Simulation summary

Crystal & Symmetry & Case & Theory & Remark & Result \\
\hline
strontium calcium oxide (SrCa$_{4}$O$_{5}$) & C2/m, #12 & for T = 300 K & r2SCAN meta-GGA & - & phonon frequency at 50% of cumulative κ$_{lat}$ (grain size 100 nm) 117 cm^-1; phonon frequency at 90% of cumulative κ$_{lat}$ (grain size 100 nm) 288 cm^-1 \\
lead dioxide & Pnma, #62 & for T = 600 K & r2SCAN meta-GGA & - & 50% quantile of the κ$_{L}$-weighted phonon frequency distribution 57 cm^-1; 90% quantile of the κ$_{L}$-weighted phonon frequency distribution 324 cm^-1 \\
magnesium zinc chromium nitride (MgZn$_{2}$CrN$_{4}$) & Pmn2$_{1}$, #31 & for T = 600 K & r2SCAN meta-GGA & - & κ$_{L}$ along a 12 W/m·K; lattice thermal conductivity along the b axis 10 W/m·K; lattice thermal conductivity along the c axis 11 W/m·K \\
praseodymium gold germanide (PrAuGe) & P6$_{3}$mc, #186 & - & HSE06 hybrid DFT & - & a-axis Seebeck coefficient α$_{a}$ (undoped, T = 300 K) -6 μV K⁻¹; a-axis Seebeck coefficient α$_{a}$ (undoped, T = 600 K) -5 μV K⁻¹; a-axis Seebeck coefficient α$_{a}$ (undoped, T = 900 K) 1 μV K⁻¹; thermoelectric power of the undoped crystal parallel to the c axis at 300 K -30 μV K⁻¹; thermoelectric power of the undoped crystal parallel to the c axis at 600 K -56 μV K⁻¹; thermoelectric power of the undoped crystal parallel to the c axis at 900 K -72 μV K⁻¹ \\
defect chalcopyrite zinc gallium selenide & I$\bar{4}$, #82 & conduction-band electrons & HSE06+SOC & - & thermopower at 900 K for a doping level of 1e+18 cm⁻³ -420 μV K⁻¹; thermopower at 900 K for a doping level of 1e+19 cm⁻³ -232 μV K⁻¹; thermopower at 900 K for a doping level of 1e+20 cm⁻³ -105 μV K⁻¹ \\
gadolinium bismuth oxide (Gd$_{3}$BiO$_{7}$) & Cmcm, #63 & - & r2SCAN meta-GGA & - & u$_{rms}$(O) along a at 298 K 0.092 angstrom; rms displacement of O along the b axis at 298 K 0.085 angstrom; root mean square atomic displacement (O, ∥ c, 298 K) 0.082 angstrom \\
magnesium tin oxide (Mg$_{2}$Sn$_{3}$O$_{8}$) & C2/m, #12 & - & HSE06 hybrid DFT & - & high-frequency dielectric constant 3.32; index of refraction (n) 1.82; optical anisotropy Δn 0.156; optical reflectivity at photon energies below E$_{g}$ 0.085; optical polarizability 16.8 Å³ per formula unit \\
gadolinium scandium oxide (Gd$_{3}$ScO$_{6}$) & R$\bar{3}$, #148 & - & HSE06 hybrid DFT & - & high-frequency dielectric constant 3.78; index of refraction (n) 1.95; optical anisotropy Δn 0.025; optical reflectivity at photon energies below E$_{g}$ 0.103; optical polarizability 16.9 Å³ per formula unit \\
Ca$_{3}$Ta$_{4}$O$_{12}$F$_{2}$ & R$\bar{3}$m, #166 & hole transport & HSE06+SOC & - & thermopower at 900 K for a doping level of 1e+18 cm⁻³ 819 μV K⁻¹; thermopower at 900 K for a doping level of 1e+19 cm⁻³ 620 μV K⁻¹; thermopower at 900 K for a doping level of 1e+20 cm⁻³ 422 μV K⁻¹; thermopower at 900 K for a doping level of 1e+21 cm⁻³ 222 μV K⁻¹ \\
johannsenite (CaMnSi$_{2}$O$_{6}$) & - & - & r²SCAN+U & - & Ca root mean square displacement (1D RMSD) at 0 K 0.050 angstrom; Mn root mean square displacement (1D RMSD) at 0 K 0.043 angstrom; Si root mean square displacement (1D RMSD) at 0 K 0.041 angstrom; O root mean square displacement (1D RMSD) at 0 K 0.056 angstrom \\
Cd2P3Cl & C2/c & at 300 K & r2SCAN meta-GGA & - & κ$_{L}$ along a 2.0 W/m·K; lattice thermal conductivity along the b axis 1.4 W/m·K; lattice thermal conductivity along the c axis 2.2 W/m·K \\
CuAuTeSe$_{3}$ & P2$_{1}$/m, #11 & - & r²SCAN+SOC & The undoped crystal's own electrons and holes change the coefficient by 10 μV/K or more up to 10¹⁹ per cm³ at 300 K, up to 10²⁰ at 600 K and up to 10²⁰ at 900 K, and the second set's often at heavier doping and lower temperature too. Those values, of which some even have their sign reversed, hang on the gap, and on giving electrons and holes the same relaxation time. r2SCAN usually makes a gap too narrow. HSE06 gives these bands a gap of 0.37 eV & intrinsic electrical conductivity divided by the relaxation time at 300 K 0.61 ×10¹⁸ per Ω m s; intrinsic electrical conductivity divided by the relaxation time at 600 K 2.4 ×10¹⁸ per Ω m s; intrinsic electrical conductivity divided by the relaxation time at 900 K 4.8 ×10¹⁸ per Ω m s \\
HfRh intermetallic & Pm$\bar{3}$m, #221 & - & r2SCAN meta-GGA & - & dν/dP of the highest-wavenumber mode 2.2 cm-1/GPa; γ$_{i}$ of the highest-frequency mode 2.90; lowest mode Grüneisen constant from 50 cm-1 upwards 2.9; bulk modulus 188 GPa \\
CdZn$_{4}$Te$_{4}$S & Imm2, #44 & - & r²SCAN+rVV10 & - & percent change in lattice parameter a per 1% change in volume 0.34; axial strain ε$_{b}$ (%) at a volume strain of 1% 0.34; relative change in cell parameter c (%) for a relative volume change of 1% 0.32 \\
germanium monoxide & Pca2$_{1}$, #29 & - & r2SCAN meta-GGA & signs depend on the cell's orientation & SHG coefficient d$_{33}$ 7.20 pm/V; SHG coefficient d$_{32}$ 1.73 pm/V; SHG coefficient d$_{31}$ -0.76 pm/V \\
ZnInON & Pmc2$_{1}$, #26 & hole transport & r²SCAN+SOC & The undoped crystal's own electrons and holes change the coefficient by 10 μV/K or more up to 10¹⁸ per cm³ at 300 K, up to 10¹⁹ at 600 K and up to 10²⁰ at 900 K, and the second set's often at heavier doping and lower temperature too. Those values, of which some even have their sign reversed, hang on the gap, and on giving electrons and holes the same relaxation time. r2SCAN usually makes a gap too narrow. HSE06 gives these bands a gap of 1.10 eV & largest ratio of power factor to scattering time at 300 K 16 ×10¹⁰ W/(m K² s); largest ratio of power factor to scattering time at 600 K 40 ×10¹⁰ W/(m K² s); largest ratio of power factor to scattering time at 900 K 66 ×10¹⁰ W/(m K² s) \\